[PET-MAD-S 1.6 (machine-learned potential)] cubic Pb4Se3Te (space group Pm-3m), uniaxially strained by -2.4% along [111] (remark: without LO-TO splitting): highest optical phonon frequency at Γ = 89 cm-1